Calculated properties

crystal & symmetry & case & theory & remark & frequency below which phonons carry 50% of the heat [THz] & phonon mean free path at 50% cumulative thermal conductivity [nm] \\
\hline
bixbyite In$_{2}$O$_{3}$ & Ia$\bar{3}$, #206 & sodium in an interstitial position, charge +1, no free-carrier scattering, 1e20 defects/cm³, 300 K, relaxation-time approximation & HSE06 (partly with r2SCAN force constants) + T-matrix and Boltzmann transport & the same calculation in r2SCAN missed its lab check on dopants that give free carriers; the defect's scattering is probably a little low & 1.4 & 120 \\
AlSb & F-43m & W on Al's site, charge +1, 2 unpaired electrons, no free-carrier scattering, 1e20 defects/cm³, 300 K, relaxation-time approximation & r2SCAN + T-matrix and Boltzmann transport & this method missed its lab check on dopants that give free carriers; the defect's scattering is probably a little low; leaves out scattering by the defect's spin or reorientation & 1.3 & 150 \\
diamond cubic Si & Fd$\bar{3}$m, #227 & palladium in an interstitial position, neutral, 1e20 defects/cm³, 300 K, relaxation-time approximation & r2SCAN + T-matrix and Boltzmann transport & this method missed its lab check; rough, as an atom is too loosely held to be harmonic & 3.5 & 110 \\
zinc-blende InP & F-43m & interstitial Au, charge +1, no free-carrier scattering, 1e20 defects/cm³, 300 K, relaxation-time approximation & PBEsol (partly with r2SCAN force constants) + T-matrix and Boltzmann transport & the same calculation in r2SCAN missed its lab check on dopants that give free carriers; the defect's scattering is probably a little low; rough, as an atom is too loosely held to be harmonic & 0.84 & 160 \\
c-BN & - & tungsten in an interstitial position, neutral, 1e20 defects/cm³, 300 K, relaxation-time approximation & HSE06 (partly with r2SCAN force constants) + T-matrix and Boltzmann transport & the same calculation in r2SCAN missed its lab check; from a small supercell, whose images affect the defect strongly & 11 & 35 \\
rock-salt MgO & - & arsenic in an interstitial position, charge -1, no free-carrier scattering, 1e20 defects/cm³, 300 K, relaxation-time approximation & r2SCAN + T-matrix and Boltzmann transport & this method missed its lab check on dopants that give free carriers; the defect's scattering is probably a little low & 6.3 & 17 \\